Calculated properties

At the binary-encounter-Bethe (BEB) theory on Hartree-Fock orbitals with an ωB97M-V threshold level, gaseous In(NH2) (name: amidoindium) (remark: not checked against measurements) shows a Maxwellian electron-impact ionization rate coefficient at T$_{e}$ = 2 eV of 6.1e-16 m³/s, a Maxwellian electron-impact ionization rate coefficient at T$_{e}$ = 3 eV of 3.5e-15 m³/s and a Maxwellian electron-impact ionization rate coefficient at T$_{e}$ = 5 eV of 1.6e-14 m³/s.

According to binary-encounter-Bethe (BEB) theory on G0W0 levels//ωB97X-D3(BJ), gaseous SnMeCl (name: chloro(methyl)tin) (remark: not checked against measurements) has a Maxwellian electron-impact ionization rate coefficient at T$_{e}$ = 2 eV of 5e-16 m³/s, a Maxwellian electron-impact ionization rate coefficient at T$_{e}$ = 3 eV of 3.6e-15 m³/s, a Maxwellian electron-impact ionization rate coefficient at T$_{e}$ = 5 eV of 2.1e-14 m³/s and a Maxwellian electron-impact ionization rate coefficient at T$_{e}$ = 10 eV of 9.5e-14 m³/s.